Relaxed structures from a DFT study of these cases:
- tricarbonyl(2,3-dimethylbutadiene)ruthenium adsorbed on 4H-SiC(0001), with one OH on each top Si atom
- the reaction Ru(dmbd)(CO)3 → Ru(dmbd)(CO)2* + CO (Ru(dmbd)(CO)3 = tricarbonyl(2,3-dimethylbutadiene)ruthenium) on 4H-SiC(0001), with one OH on each top Si atom
- the reaction O-H* + Ru(dmbd)(CO)3 → O-Ru(CO)3(dmbd·H)* (Ru(dmbd)(CO)3 = tricarbonyl(2,3-dimethylbutadiene)ruthenium) on 4H-SiC(0001), with one OH on each top Si atom

They can include metastable forms and reference structures, such as a clean host or a free molecule. Learned potentials proposed many of the starting structures, and made any amorphous part.

A slab (C57H34O15RuSi48), relaxed in r2SCAN+rVV10 with the first 36 atoms held:
155
Lattice="10.6518 0 0 -5.3259 9.2248 0 0 0 32.5" pbc="T T F"
H 0 0 6
H 5.326 0 6
H 2.663 1.538 6
H 7.989 1.538 6
H 0 3.075 6
H 5.326 3.075 6
H -2.663 4.613 6
H 2.663 4.613 6
H 0 6.15 6
H 5.326 6.15 6
H -2.663 7.688 6
H 2.663 7.688 6
C 0 0 7.098
C 5.326 0 7.098
C 2.663 1.537 7.098
C 7.989 1.537 7.098
C 0 3.075 7.098
C 5.326 3.075 7.098
C -2.663 4.612 7.098
C 2.663 4.612 7.098
C 0 6.15 7.098
C 5.326 6.15 7.098
C -2.663 7.687 7.098
C 2.663 7.687 7.098
Si 3.551 0 7.729
Si 8.876 0 7.729
Si 0.888 1.537 7.729
Si 6.214 1.537 7.729
Si -1.775 3.075 7.729
Si 3.551 3.075 7.729
Si 0.888 4.612 7.729
Si 6.214 4.612 7.729
Si -1.775 6.15 7.729
Si 3.551 6.15 7.729
Si -4.438 7.687 7.729
Si 0.888 7.687 7.729
C 3.551 0.001 9.617
C 8.877 0.001 9.617
C 0.888 1.536 9.617
C 6.214 1.536 9.617
C -1.775 3.076 9.617
C 3.551 3.076 9.617
C 0.888 4.611 9.617
C 6.214 4.611 9.617
C -1.775 6.151 9.617
C 3.551 6.151 9.617
C -4.438 7.686 9.617
C 0.888 7.686 9.617
Si 2.663 1.539 10.245
Si 7.989 1.539 10.246
Si 0 3.074 10.246
Si 5.326 3.073 10.246
Si -2.663 4.614 10.247
Si 2.663 4.614 10.245
Si 0 6.148 10.246
Si 5.327 6.148 10.246
Si -2.663 7.689 10.246
Si 2.663 7.689 10.246
Si -5.326 9.223 10.246
Si 0 9.222 10.246
C 2.663 1.542 12.128
C 7.989 1.542 12.129
C 0 3.071 12.13
C 5.326 3.07 12.129
C -2.663 4.617 12.131
C 2.664 4.616 12.128
C 0 6.145 12.13
C 5.327 6.146 12.129
C -2.662 7.691 12.13
C 2.664 7.692 12.128
C 0.001 9.219 12.128
C 5.327 9.221 12.129
Si 1.776 0.006 12.764
Si 7.102 0.006 12.764
Si 4.438 1.53 12.761
Si 9.765 1.532 12.764
Si 1.776 3.081 12.764
Si 7.102 3.081 12.765
Si -0.888 4.606 12.767
Si 4.439 4.607 12.763
Si -3.55 6.156 12.766
Si 1.776 6.156 12.762
Si -0.887 7.68 12.765
Si 4.439 7.681 12.764
C 1.782 0.016 14.655
C 7.107 0.015 14.656
C 4.443 1.518 14.65
C 9.77 1.522 14.654
C 1.782 3.091 14.656
C 7.106 3.09 14.658
C -0.884 4.596 14.661
C 4.444 4.597 14.654
C -3.545 6.167 14.659
C 1.782 6.166 14.651
C -0.882 7.669 14.657
C 4.444 7.672 14.655
Si 2.675 1.555 15.262
Si 8.003 1.554 15.263
Si 0.013 3.056 15.266
Si 5.335 3.054 15.256
Si -2.654 4.631 15.271
Si 2.676 4.632 15.265
Si 0.015 6.13 15.266
Si 5.338 6.133 15.263
Si -2.65 7.707 15.269
Si 2.676 7.705 15.264
Si -5.314 9.207 15.263
Si 0.012 9.204 15.264
O 2.79 1.631 16.912
O 8.111 1.622 16.912
O 0.125 2.988 16.914
O 5.403 2.959 16.907
O -2.568 4.698 16.92
O 2.777 4.713 16.914
O 0.15 6.064 16.91
O 5.438 6.061 16.913
O -2.539 7.777 16.917
O 2.78 7.774 16.914
O -5.197 9.146 16.906
O 0.109 9.132 16.915
H 1.987 1.978 17.332
H 7.302 1.954 17.328
H 4.603 2.547 17.276
H -0.675 2.647 17.341
H 1.972 5.077 17.318
H 7.308 5.116 17.326
H 4.619 5.739 17.322
H -3.328 8.141 17.349
H 1.972 8.118 17.326
H -0.688 8.751 17.316
H 4.675 8.781 17.348
H -0.605 5.668 17.37
H 6.525 2.977 19
H 4.921 4.26 18.95
O -4.181 8.019 19.515
O -0.769 4.988 19.556
H 4.075 5.565 19.801
C 4.488 4.56 19.903
H 7.852 2.294 19.956
C 6.801 2.585 19.977
H 3.649 3.887 20.111
C -1.716 5.257 20.147
C -3.815 7.111 20.115
H 6.213 1.677 20.153
C 5.468 4.505 21.035
C 6.548 3.572 21.076
Ru 7.377 5.627 21.184
H 4.672 6.237 22.027
C 5.395 5.435 22.128
H 8.334 3.071 22.16
C 7.433 3.671 22.203
C -2.454 6.602 22.61
H 5.53 5.092 23.146
H 7.032 3.796 23.201
O -1.989 7.153 23.499

A slab (C57H34O15RuSi48), relaxed in r2SCAN+rVV10 with the first 36 atoms held:
155
Lattice="10.6518 0 0 -5.3259 9.2248 0 0 0 32.5" pbc="T T F"
H 0 0 6
H 5.326 0 6
H 2.663 1.538 6
H 7.989 1.538 6
H 0 3.075 6
H 5.326 3.075 6
H -2.663 4.613 6
H 2.663 4.613 6
H 0 6.15 6
H 5.326 6.15 6
H -2.663 7.688 6
H 2.663 7.688 6
C 0 0 7.098
C 5.326 0 7.098
C 2.663 1.537 7.098
C 7.989 1.537 7.098
C 0 3.075 7.098
C 5.326 3.075 7.098
C -2.663 4.612 7.098
C 2.663 4.612 7.098
C 0 6.15 7.098
C 5.326 6.15 7.098
C -2.663 7.687 7.098
C 2.663 7.687 7.098
Si 3.551 0 7.729
Si 8.876 0 7.729
Si 0.888 1.537 7.729
Si 6.214 1.537 7.729
Si -1.775 3.075 7.729
Si 3.551 3.075 7.729
Si 0.888 4.612 7.729
Si 6.214 4.612 7.729
Si -1.775 6.15 7.729
Si 3.551 6.15 7.729
Si -4.438 7.687 7.729
Si 0.888 7.687 7.729
C 3.551 0.001 9.617
C 8.877 0.001 9.617
C 0.888 1.536 9.617
C 6.214 1.536 9.617
C -1.775 3.076 9.617
C 3.551 3.076 9.617
C 0.888 4.611 9.617
C 6.214 4.611 9.617
C -1.775 6.151 9.617
C 3.551 6.151 9.617
C -4.438 7.686 9.617
C 0.888 7.686 9.617
Si 2.663 1.539 10.246
Si 7.989 1.539 10.246
Si 0.001 3.073 10.246
Si 5.326 3.073 10.246
Si -2.663 4.614 10.246
Si 2.663 4.614 10.246
Si 0 6.148 10.246
Si 5.326 6.148 10.246
Si -2.663 7.689 10.246
Si 2.663 7.689 10.246
Si -5.326 9.223 10.246
Si 0.001 9.223 10.246
C 2.663 1.542 12.129
C 7.989 1.542 12.129
C 0.001 3.071 12.129
C 5.326 3.07 12.129
C -2.662 4.617 12.13
C 2.663 4.617 12.13
C 0 6.145 12.129
C 5.326 6.145 12.13
C -2.663 7.692 12.129
C 2.664 7.692 12.129
C 0.001 9.219 12.128
C 5.326 9.22 12.129
Si 1.776 0.006 12.765
Si 7.101 0.006 12.765
Si 4.438 1.53 12.761
Si 9.764 1.532 12.763
Si 1.776 3.081 12.766
Si 7.102 3.081 12.764
Si -0.887 4.606 12.764
Si 4.438 4.606 12.765
Si -3.55 6.156 12.765
Si 1.776 6.156 12.763
Si -0.888 7.681 12.764
Si 4.439 7.681 12.763
C 4.443 1.518 14.65
C 1.781 0.016 14.658
C 7.107 0.017 14.658
C 9.769 1.522 14.653
C 1.782 3.092 14.659
C 7.107 3.092 14.656
C -0.882 4.595 14.657
C 4.444 4.595 14.659
C -3.545 6.166 14.657
C 1.781 6.167 14.653
C -0.883 7.67 14.654
C 4.445 7.67 14.654
Si 2.676 1.555 15.263
Si 8.002 1.557 15.265
Si 0.013 3.055 15.267
Si 5.337 3.051 15.257
Si -2.65 4.632 15.265
Si 2.674 4.634 15.269
Si 0.013 6.131 15.261
Si 5.339 6.131 15.265
Si -2.651 7.706 15.269
Si 2.677 7.707 15.263
Si -5.315 9.207 15.263
Si 0.011 9.203 15.266
O 2.793 1.629 16.913
O 8.108 1.637 16.914
O 5.419 2.941 16.907
O 0.113 2.978 16.916
O -2.556 4.71 16.915
O 2.769 4.722 16.918
O 0.131 6.061 16.908
O 5.45 6.055 16.916
O -2.526 7.765 16.915
O 2.807 7.771 16.908
O -5.218 9.146 16.908
O 0.102 9.131 16.914
H 1.991 1.975 17.336
H 7.303 1.988 17.325
H 4.647 2.477 17.273
H -0.683 2.599 17.322
H 1.975 5.107 17.323
H 7.313 5.123 17.314
H -0.666 5.716 17.338
H 4.631 5.754 17.34
H -0.688 8.736 17.317
H 4.637 8.785 17.326
H 1.995 8.044 17.362
H -3.314 8.088 17.379
H 3.976 3.623 18.939
H 6.079 3.991 18.935
O -4.254 7.944 19.501
O 1.87 6.787 19.569
H 7.399 4.789 19.814
C 3.642 3.3 19.923
C 6.584 4.068 19.896
H 3.87 2.234 20.03
H 2.557 3.408 19.959
H 7.038 3.094 20.11
C 2.861 6.628 20.127
C 5.616 7.34 20.085
C 4.284 4.075 21.035
C 5.662 4.442 21.017
Ru 4.436 6.283 21.152
H 7.121 5.649 22.033
H 2.445 4.402 22.101
C 6.119 5.244 22.119
C 3.518 4.548 22.156
C 4.125 7.531 22.569
H 5.833 4.991 23.132
H 3.921 4.479 23.159
O 3.953 8.237 23.453

A slab (C57H34O15RuSi48), relaxed in r2SCAN+rVV10 with the first 36 atoms held:
155
Lattice="10.6518 0 0 -5.3259 9.2248 0 0 0 32.5" pbc="T T F"
H 0 0 6
H 5.326 0 6
H 2.663 1.538 6
H 7.989 1.538 6
H 0 3.075 6
H 5.326 3.075 6
H -2.663 4.613 6
H 2.663 4.613 6
H 0 6.15 6
H 5.326 6.15 6
H -2.663 7.688 6
H 2.663 7.688 6
C 0 0 7.098
C 5.326 0 7.098
C 2.663 1.537 7.098
C 7.989 1.537 7.098
C 0 3.075 7.098
C 5.326 3.075 7.098
C -2.663 4.612 7.098
C 2.663 4.612 7.098
C 0 6.15 7.098
C 5.326 6.15 7.098
C -2.663 7.687 7.098
C 2.663 7.687 7.098
Si 3.551 0 7.729
Si 8.876 0 7.729
Si 0.888 1.537 7.729
Si 6.214 1.537 7.729
Si -1.775 3.075 7.729
Si 3.551 3.075 7.729
Si 0.888 4.612 7.729
Si 6.214 4.612 7.729
Si -1.775 6.15 7.729
Si 3.551 6.15 7.729
Si -4.438 7.687 7.729
Si 0.888 7.687 7.729
C 3.551 0.001 9.617
C 8.877 0.001 9.617
C 0.888 1.536 9.617
C 6.214 1.536 9.617
C -1.775 3.076 9.617
C 3.551 3.076 9.617
C 0.888 4.611 9.617
C 6.214 4.611 9.617
C -1.775 6.151 9.617
C 3.551 6.151 9.616
C -4.438 7.686 9.617
C 0.888 7.686 9.617
Si 2.663 1.539 10.246
Si 7.989 1.539 10.246
Si 0 3.074 10.246
Si 5.326 3.073 10.247
Si -2.663 4.613 10.246
Si 2.663 4.614 10.246
Si 0 6.148 10.247
Si 5.326 6.148 10.245
Si -2.662 7.689 10.247
Si 2.663 7.688 10.245
Si -5.325 9.223 10.245
Si 0 9.223 10.246
C 2.663 1.542 12.13
C 7.989 1.542 12.129
C 0.001 3.071 12.129
C 5.326 3.07 12.13
C -2.663 4.616 12.13
C 2.663 4.617 12.129
C 0 6.145 12.13
C 5.326 6.146 12.128
C -2.662 7.692 12.13
C 2.663 7.691 12.128
C 0 9.22 12.13
C 5.327 9.221 12.128
Si 1.776 0.006 12.765
Si 7.102 0.005 12.762
Si 4.438 1.53 12.766
Si 9.765 1.531 12.762
Si 1.776 3.081 12.764
Si 7.101 3.081 12.766
Si -0.888 4.606 12.766
Si 4.439 4.606 12.763
Si -3.55 6.156 12.763
Si 1.775 6.155 12.765
Si -0.887 7.681 12.766
Si 4.438 7.682 12.761
C 1.781 0.017 14.657
C 7.108 0.015 14.652
C 4.443 1.519 14.659
C 9.771 1.521 14.652
C 1.782 3.092 14.656
C 7.106 3.09 14.661
C -0.884 4.596 14.658
C 4.445 4.597 14.653
C -3.545 6.166 14.654
C 1.781 6.165 14.657
C -0.882 7.67 14.659
C 4.444 7.673 14.651
Si 2.674 1.557 15.268
Si 8.004 1.552 15.259
Si 0.012 3.056 15.262
Si 5.336 3.056 15.266
Si -2.653 4.632 15.268
Si 2.677 4.632 15.265
Si 0.013 6.13 15.27
Si 5.338 6.134 15.256
Si -2.651 7.706 15.266
Si 2.676 7.705 15.263
Si -5.314 9.206 15.264
Si 0.015 9.204 15.267
O 2.771 1.634 16.919
O 8.118 1.615 16.908
O 0.124 2.982 16.907
O 5.417 2.978 16.918
O -2.564 4.713 16.919
O 2.803 4.699 16.912
O 0.123 6.059 16.916
O 5.431 6.069 16.906
O -2.554 7.771 16.912
O 2.782 7.779 16.912
O -5.216 9.134 16.913
O 0.15 9.14 16.912
H 7.298 1.91 17.331
H 1.977 2.02 17.324
H -0.668 2.624 17.336
H 4.61 2.608 17.314
H 7.311 5.142 17.311
H -0.678 5.717 17.342
H 4.615 5.728 17.307
H 1.972 8.123 17.32
H -3.336 8.16 17.33
H 4.633 8.772 17.319
H 1.99 4.981 17.358
H -0.628 8.796 17.376
H 6.754 2.923 19.012
H 5.494 4.511 18.973
O 1.681 3.518 19.527
O -1.236 8.895 19.53
H 7.113 1.382 19.817
C 5.35 4.982 19.944
H 4.434 5.573 19.911
C 7.034 2.461 19.957
C 4.018 0.655 20.117
C 2.527 3.018 20.119
H 6.181 5.677 20.108
H 8.031 2.828 20.223
C 6.072 2.789 21.057
C 5.293 3.984 21.061
Ru 3.92 2.242 21.17
H 6.331 0.913 22.072
H 3.694 4.977 22.1
C 5.858 1.885 22.154
C 4.393 4.151 22.168
C 2.848 1.554 22.595
H 5.805 2.264 23.168
H 4.726 3.937 23.177
O 2.241 1.166 23.485

A slab (C57H34O15RuSi48), relaxed in r2SCAN+rVV10 with the first 36 atoms held:
155
Lattice="10.6518 0 0 -5.3259 9.2248 0 0 0 32.5" pbc="T T F"
H 0 0 6
H 5.326 0 6
H 2.663 1.538 6
H 7.989 1.538 6
H 0 3.075 6
H 5.326 3.075 6
H -2.663 4.613 6
H 2.663 4.613 6
H 0 6.15 6
H 5.326 6.15 6
H -2.663 7.688 6
H 2.663 7.688 6
C 0 0 7.098
C 5.326 0 7.098
C 2.663 1.537 7.098
C 7.989 1.537 7.098
C 0 3.075 7.098
C 5.326 3.075 7.098
C -2.663 4.612 7.098
C 2.663 4.612 7.098
C 0 6.15 7.098
C 5.326 6.15 7.098
C -2.663 7.687 7.098
C 2.663 7.687 7.098
Si 3.551 0 7.729
Si 8.876 0 7.729
Si 0.888 1.537 7.729
Si 6.214 1.537 7.729
Si -1.775 3.075 7.729
Si 3.551 3.075 7.729
Si 0.888 4.612 7.729
Si 6.214 4.612 7.729
Si -1.775 6.15 7.729
Si 3.551 6.15 7.729
Si -4.438 7.687 7.729
Si 0.888 7.687 7.729
C 3.551 0.001 9.617
C 8.876 0.001 9.617
C 0.888 1.536 9.616
C 6.214 1.536 9.617
C -1.775 3.076 9.617
C 3.551 3.076 9.617
C 0.888 4.611 9.617
C 6.214 4.611 9.617
C -1.775 6.151 9.617
C 3.551 6.151 9.617
C -4.438 7.686 9.617
C 0.888 7.686 9.617
Si 2.663 1.539 10.245
Si 7.989 1.539 10.247
Si 0 3.073 10.246
Si 5.326 3.074 10.246
Si -2.662 4.614 10.246
Si 2.663 4.614 10.246
Si 0 6.148 10.246
Si 5.326 6.148 10.246
Si -2.662 7.689 10.245
Si 2.663 7.689 10.246
Si -5.326 9.223 10.245
Si 0.001 9.223 10.246
C 2.664 1.541 12.128
C 7.989 1.542 12.13
C 0.001 3.07 12.129
C 5.326 3.071 12.13
C -2.662 4.616 12.129
C 2.663 4.618 12.13
C 0.001 6.145 12.13
C 5.326 6.145 12.13
C -2.662 7.691 12.128
C 2.663 7.692 12.13
C 0.001 9.22 12.13
C 5.326 9.221 12.128
Si 1.775 0.005 12.761
Si 7.102 0.006 12.766
Si 4.439 1.532 12.763
Si 9.765 1.532 12.765
Si 1.776 3.081 12.762
Si 7.101 3.081 12.766
Si -0.887 4.606 12.764
Si 4.438 4.607 12.766
Si -3.55 6.156 12.762
Si 1.775 6.157 12.766
Si -0.887 7.681 12.764
Si 4.439 7.682 12.763
C 1.781 0.014 14.652
C 7.108 0.017 14.658
C 4.444 1.521 14.653
C 9.77 1.522 14.656
C 1.783 3.09 14.651
C 7.106 3.092 14.659
C -0.881 4.595 14.656
C 4.443 4.597 14.66
C -3.543 6.166 14.653
C 1.78 6.167 14.659
C -0.882 7.67 14.657
C 4.444 7.673 14.653
Si 2.675 1.553 15.256
Si 8.002 1.557 15.27
Si 0.015 3.055 15.264
Si 5.337 3.055 15.268
Si -2.65 4.632 15.263
Si 2.673 4.631 15.265
Si 0.011 6.131 15.267
Si 5.341 6.135 15.26
Si -2.65 7.706 15.264
Si 2.677 7.708 15.268
Si -5.313 9.207 15.264
Si 0.012 9.206 15.265
O 2.767 1.619 16.906
O 8.114 1.629 16.915
O 0.147 2.989 16.909
O 5.425 2.974 16.919
O -2.539 4.708 16.91
O 2.755 4.705 16.917
O 0.106 6.054 16.918
O 5.455 6.07 16.909
O -2.552 7.778 16.913
O 2.805 7.772 16.915
O -5.206 9.134 16.913
O 0.113 9.144 16.91
H 1.953 1.966 17.304
H 7.314 1.97 17.343
H 4.649 2.544 17.311
H 1.945 5.065 17.316
H 7.317 5.064 17.334
H -0.695 5.682 17.32
H 4.636 5.773 17.33
H -3.354 8.142 17.32
H -0.664 8.752 17.335
H 4.634 8.796 17.322
H -0.662 2.708 17.364
H 2.017 8.107 17.371
H 2.925 3.139 18.99
H 4.055 4.823 19.016
O 1.18 7.847 19.468
O -1.009 3.786 19.566
H 4.247 6.414 19.781
H 1.966 1.999 19.944
C 2.824 2.673 19.969
C 4.275 5.336 19.95
H 3.714 2.06 20.145
C -0.193 4.375 20.118
C 1.139 6.863 20.057
H 5.3 5.078 20.239
C 3.336 4.941 21.048
C 2.668 3.681 21.068
Ru 1.14 5.29 21.139
H 3.411 6.851 22.029
H 1.159 2.564 22.116
C 3.029 5.841 22.126
C 1.779 3.452 22.173
C 0.01 5.92 22.544
H 3.003 5.477 23.146
H 2.087 3.711 23.179
O -0.625 6.281 23.425

A slab (C57H34O15RuSi48), relaxed in r2SCAN+rVV10 with the first 36 atoms held:
155
Lattice="10.6518 0 0 -5.3259 9.2248 0 0 0 32.5" pbc="T T F"
H 0 0 6
H 5.326 0 6
H 2.663 1.538 6
H 7.989 1.538 6
H 0 3.075 6
H 5.326 3.075 6
H -2.663 4.613 6
H 2.663 4.613 6
H 0 6.15 6
H 5.326 6.15 6
H -2.663 7.688 6
H 2.663 7.688 6
C 0 0 7.098
C 5.326 0 7.098
C 2.663 1.537 7.098
C 7.989 1.537 7.098
C 0 3.075 7.098
C 5.326 3.075 7.098
C -2.663 4.612 7.098
C 2.663 4.612 7.098
C 0 6.15 7.098
C 5.326 6.15 7.098
C -2.663 7.687 7.098
C 2.663 7.687 7.098
Si 3.551 0 7.729
Si 8.876 0 7.729
Si 0.888 1.537 7.729
Si 6.214 1.537 7.729
Si -1.775 3.075 7.729
Si 3.551 3.075 7.729
Si 0.888 4.612 7.729
Si 6.214 4.612 7.729
Si -1.775 6.15 7.729
Si 3.551 6.15 7.729
Si -4.438 7.687 7.729
Si 0.888 7.687 7.729
C 3.551 0.001 9.617
C 8.877 0.001 9.617
C 0.888 1.536 9.617
C 6.214 1.536 9.617
C -1.775 3.076 9.617
C 3.551 3.076 9.616
C 0.888 4.611 9.617
C 6.214 4.611 9.617
C -1.775 6.151 9.617
C 3.551 6.151 9.617
C -4.438 7.686 9.617
C 0.888 7.686 9.617
Si 2.663 1.539 10.245
Si 7.989 1.539 10.246
Si 0 3.073 10.247
Si 5.326 3.073 10.246
Si -2.663 4.614 10.247
Si 2.663 4.614 10.245
Si 0 6.148 10.247
Si 5.326 6.149 10.246
Si -2.662 7.689 10.246
Si 2.663 7.689 10.246
Si -5.326 9.223 10.246
Si 0.001 9.222 10.246
C 2.663 1.542 12.128
C 7.989 1.542 12.13
C 0 3.071 12.13
C 5.326 3.07 12.129
C -2.663 4.617 12.131
C 2.663 4.617 12.128
C 0 6.145 12.13
C 5.327 6.146 12.129
C -2.662 7.691 12.129
C 2.664 7.692 12.129
C 0.001 9.219 12.129
C 5.327 9.22 12.129
Si 1.776 0.006 12.763
Si 7.101 0.006 12.765
Si 4.438 1.53 12.761
Si 9.765 1.531 12.765
Si 1.776 3.082 12.764
Si 7.101 3.081 12.764
Si -0.887 4.606 12.767
Si 4.438 4.607 12.762
Si -3.55 6.156 12.765
Si 1.776 6.156 12.763
Si -0.887 7.68 12.765
Si 4.439 7.681 12.765
C 1.782 0.017 14.654
C 7.107 0.017 14.658
C 4.443 1.519 14.65
C 9.77 1.52 14.656
C 1.781 3.092 14.656
C 7.106 3.091 14.657
C -0.883 4.595 14.661
C 4.443 4.598 14.652
C -3.545 6.167 14.657
C 1.782 6.167 14.652
C -0.881 7.669 14.658
C 4.444 7.672 14.657
Si 2.676 1.557 15.261
Si 8.002 1.557 15.264
Si 0.013 3.055 15.266
Si 5.335 3.056 15.253
Si -2.653 4.632 15.268
Si 2.675 4.634 15.265
Si 0.015 6.13 15.268
Si 5.338 6.132 15.265
Si -2.65 7.707 15.266
Si 2.676 7.706 15.267
Si -5.311 9.205 15.267
Si 0.012 9.205 15.265
O 2.785 1.639 16.912
O 8.117 1.637 16.913
O 0.116 2.979 16.915
O 5.399 2.971 16.905
O -2.572 4.699 16.917
O 2.777 4.711 16.914
O 0.152 6.067 16.911
O 5.444 6.054 16.914
O -2.553 7.784 16.916
O 2.784 7.776 16.912
O -5.175 9.141 16.91
O 0.105 9.133 16.915
H 1.982 1.998 17.322
H 7.33 2.015 17.334
H -0.687 2.619 17.324
H 4.575 2.606 17.272
H 1.98 5.09 17.319
H 7.301 5.121 17.314
H 4.631 5.721 17.328
H 1.987 8.126 17.337
H -3.351 8.164 17.316
H -0.692 8.754 17.318
H -0.603 5.684 17.382
H 4.684 8.84 17.38
H 5.77 1.869 19.031
H 6.017 3.957 18.97
O 9.336 0.137 19.512
O -0.682 4.779 19.458
H 6.658 5.37 19.826
C 6.055 4.467 19.931
H 6.004 0.401 19.981
C 5.661 1.435 20.022
C -1.192 3.928 20.037
C 9.075 1.101 20.079
H 5.036 4.79 20.176
H 4.592 1.415 20.26
C 6.584 3.608 21.04
C 6.397 2.194 21.084
Ru 8.575 2.626 21.116
H 7.634 5.219 22.001
H 6.998 0.424 22.145
C 7.363 4.174 22.108
C 7.009 1.508 22.189
C -0.759 2.475 22.492
H 7.186 3.869 23.132
H 6.928 1.908 23.192
O -0.014 2.391 23.356

A slab (C57H34O15RuSi48), relaxed in r2SCAN+rVV10 with the first 36 atoms held:
155
Lattice="10.6518 0 0 -5.3259 9.2248 0 0 0 32.5" pbc="T T F"
H 0 0 6
H 5.326 0 6
H 2.663 1.538 6
H 7.989 1.538 6
H 0 3.075 6
H 5.326 3.075 6
H -2.663 4.613 6
H 2.663 4.613 6
H 0 6.15 6
H 5.326 6.15 6
H -2.663 7.688 6
H 2.663 7.688 6
C 0 0 7.098
C 5.326 0 7.098
C 2.663 1.537 7.098
C 7.989 1.537 7.098
C 0 3.075 7.098
C 5.326 3.075 7.098
C -2.663 4.612 7.098
C 2.663 4.612 7.098
C 0 6.15 7.098
C 5.326 6.15 7.098
C -2.663 7.687 7.098
C 2.663 7.687 7.098
Si 3.551 0 7.729
Si 8.876 0 7.729
Si 0.888 1.537 7.729
Si 6.214 1.537 7.729
Si -1.775 3.075 7.729
Si 3.551 3.075 7.729
Si 0.888 4.612 7.729
Si 6.214 4.612 7.729
Si -1.775 6.15 7.729
Si 3.551 6.15 7.729
Si -4.438 7.687 7.729
Si 0.888 7.687 7.729
C 3.551 0.001 9.617
C 8.877 0.001 9.617
C 0.888 1.536 9.617
C 6.214 1.536 9.617
C -1.775 3.076 9.616
C 3.551 3.076 9.617
C 0.888 4.611 9.617
C 6.214 4.611 9.617
C -1.775 6.151 9.617
C 3.551 6.152 9.617
C -4.438 7.686 9.617
C 0.888 7.686 9.617
Si 2.664 1.539 10.246
Si 7.989 1.539 10.246
Si 0 3.073 10.245
Si 5.326 3.073 10.247
Si -2.663 4.614 10.246
Si 2.664 4.615 10.246
Si 0 6.148 10.246
Si 5.326 6.148 10.247
Si -2.663 7.689 10.246
Si 2.663 7.689 10.246
Si -5.326 9.223 10.246
Si 0 9.223 10.247
C 2.664 1.541 12.129
C 7.989 1.542 12.129
C -0.001 3.07 12.127
C 5.326 3.071 12.131
C -2.663 4.617 12.129
C 2.664 4.618 12.128
C 0 6.146 12.129
C 5.326 6.145 12.13
C -2.663 7.692 12.13
C 2.663 7.692 12.129
C 0 9.22 12.13
C 5.326 9.22 12.13
Si 1.775 0.007 12.765
Si 7.102 0.007 12.765
Si 4.439 1.531 12.765
Si 9.764 1.531 12.763
Si 1.776 3.082 12.759
Si 7.101 3.081 12.765
Si -0.887 4.606 12.764
Si 4.438 4.607 12.767
Si -3.55 6.156 12.765
Si 1.775 6.157 12.763
Si -0.888 7.681 12.765
Si 4.438 7.68 12.765
C 1.781 3.093 14.645
C 1.78 0.018 14.658
C 7.107 0.018 14.657
C 4.444 1.52 14.659
C 9.769 1.52 14.655
C 7.106 3.092 14.656
C -0.882 4.595 14.655
C 4.442 4.596 14.661
C -3.544 6.167 14.655
C 1.779 6.168 14.654
C -0.882 7.67 14.658
C 4.443 7.669 14.655
Si 2.673 1.562 15.26
Si 8.001 1.558 15.267
Si 0.014 3.054 15.257
Si 5.339 3.057 15.267
Si -2.65 4.632 15.266
Si 2.671 4.633 15.264
Si 0.012 6.129 15.267
Si 5.339 6.13 15.269
Si -2.651 7.706 15.265
Si 2.675 7.706 15.264
Si 0.013 9.204 15.266
Si 5.336 9.205 15.265
O 8.1 1.636 16.916
O 2.752 1.671 16.91
O 0.141 2.98 16.903
O 5.451 2.984 16.916
O -2.537 4.699 16.913
O 2.749 4.699 16.912
O 0.125 6.058 16.915
O 5.477 6.069 16.912
O -2.547 7.786 16.915
O 2.779 7.783 16.913
O -5.226 9.122 16.913
O 0.112 9.118 16.916
H 7.308 2.026 17.319
H 1.978 2.129 17.281
H -0.66 2.661 17.345
H 4.641 2.661 17.339
H 1.953 5.09 17.307
H 7.321 5.062 17.337
H -0.644 5.654 17.347
H -3.371 8.09 17.328
H 1.981 8.152 17.323
H -0.667 8.697 17.314
H 4.625 8.745 17.312
H 4.717 5.705 17.388
H 1.762 0.596 18.94
H 3.792 0.977 18.928
O 4.464 4.906 19.485
O -0.074 4.353 19.561
H 0.243 0.869 19.794
C 1.264 0.502 19.902
C 4.276 0.958 19.902
H 5.183 1.563 19.852
C 0.865 3.999 20.117
C 3.651 4.351 20.076
H -4.126 8.66 20.144
H -0.737 9.153 20.104
C 1.974 1.223 21.007
C 3.385 1.431 21.011
Ru 2.373 3.408 21.133
H 0.165 1.763 22.034
H 4.955 2.468 22.049
C 1.246 1.788 22.111
C 3.913 2.177 22.12
C 2.216 4.654 22.572
H 1.617 1.672 23.122
H 3.582 1.961 23.128
O 2.127 5.352 23.475
